{"formula": "Pt2Sc5", "sg": "C2/c", "xc": "DFT-r2SCAN", "net magnetic moment μ [Bohr magnetons per atom]": 0.00}
{"formula": "CMn7", "sg": "Cmmm", "xc": "DFT-r2SCAN", "remark": "the magnetic order is undecided", "net magnetic moment μ [Bohr magnetons per atom]": 0.00}
{"formula": "In2O6RuSr", "sg": "P63", "xc": "DFT-r2SCAN", "remark": "the magnetic order is undecided", "net magnetic moment μ [Bohr magnetons per atom]": 0.20}
{"formula": "FeAl3Si2", "sg": "Pbcn", "xc": "DFT-r2SCAN", "net magnetic moment μ [Bohr magnetons per atom]": 0.00}
{"formula": "BaFeTe3", "sg": "P42/m", "xc": "DFT-r2SCAN", "net magnetic moment μ [Bohr magnetons per atom]": 0.00}
{"formula": "C15 Co2Nb", "sg": "Fd-3m", "xc": "DFT-r2SCAN", "net magnetic moment μ [Bohr magnetons per atom]": 1.11}
{"formula": "InTeZn", "sg": "I4/mmm", "xc": "r2SCAN+rVV10", "net magnetic moment μ [Bohr magnetons per atom]": 0.00}
{"formula": "AgCu2Ir", "sg": "P4/nmm", "xc": "DFT-r2SCAN", "net magnetic moment μ [Bohr magnetons per atom]": 0.00}
{"formula": "Bi5In2Ni3", "sg": "P4/mmm", "xc": "r2SCAN+rVV10", "net magnetic moment μ [Bohr magnetons per atom]": 0.00}
{"formula": "MnRuSb2", "sg": "P-3m1", "xc": "r2SCAN+rVV10", "net magnetic moment μ [Bohr magnetons per atom]": 0.00}
{"formula": "Ca2NaNi2O6", "sg": "C2/c", "xc": "r2SCAN+U", "net magnetic moment μ [Bohr magnetons per atom]": 0.00}
{"formula": "Be3N2", "sg": "Pnma", "xc": "DFT-r2SCAN", "net magnetic moment μ [Bohr magnetons per atom]": 0.00}
{"formula": "AlMoS4Zn", "sg": "Imm2", "xc": "DFT-r2SCAN", "net magnetic moment μ [Bohr magnetons per atom]": 0.00}
{"formula": "Co2Zn3Sb4", "sg": "C2/c", "xc": "r2SCAN+rVV10", "net magnetic moment μ [Bohr magnetons per atom]": 0.00}
{"formula": "NbO8Ta2", "sg": "C2/m", "xc": "r2SCANh", "net magnetic moment μ [Bohr magnetons per atom]": 0.00}
{"formula": "Co10Fe7Ge2Sn", "sg": "I4/mmm", "xc": "DFT-r2SCAN", "net magnetic moment μ [Bohr magnetons per atom]": 1.87}
{"formula": "N5TaY2Zn2", "sg": "Pm", "xc": "DFT-r2SCAN", "net magnetic moment μ [Bohr magnetons per atom]": 0.00}
{"formula": "Cu2Se3", "sg": "R-3m", "xc": "r2SCAN+rVV10", "net magnetic moment μ [Bohr magnetons per atom]": 0.00}
{"formula": "AgF13Hg3OSi2", "sg": "R3m", "xc": "DFT-r2SCAN", "net magnetic moment μ [Bohr magnetons per atom]": 0.00}
{"formula": "InTi4N5", "sg": "R-3m", "xc": "DFT-r2SCAN", "net magnetic moment μ [Bohr magnetons per atom]": 0.00}
{"formula": "Al2O5SnZn", "sg": "Cm", "xc": "r2SCAN+rVV10", "net magnetic moment μ [Bohr magnetons per atom]": 0.00}
{"formula": "AlO4Sb", "sg": "R32", "xc": "DFT-r2SCAN", "net magnetic moment μ [Bohr magnetons per atom]": 0.00}
{"formula": "V3In", "sg": "Pm-3n", "xc": "DFT-PBEsol", "remark": "the magnetic order is undecided", "net magnetic moment μ [Bohr magnetons per atom]": 0.10}
{"formula": "Ni2CrGeO6", "sg": "P1", "xc": "r2SCAN+U", "net magnetic moment μ [Bohr magnetons per atom]": 0.00}